BaSrAg2Sb2Se6 [Pm, No. 6]; WC (remark: doubtful: it includes the strain energy of another functional's geometry); excess enthalpy over a mechanical mixture of P21/m BaAgSbSe3 and P21/m SrAgSbSe3: 3.396 meV per atom